DFT results

Compound & Symmetry & System & Method & Remark & ΔE$_{sub}$ [eV] \\
\hline
orthorhombic Ti$_4$GeN$_2$ & Cmcm & lead incorporated on the titanium sublattice (14-fold site), 1-in-24 replacement & DFT-LDA & doubtful: it includes the strain energy of another functional's geometry & 4.91 \\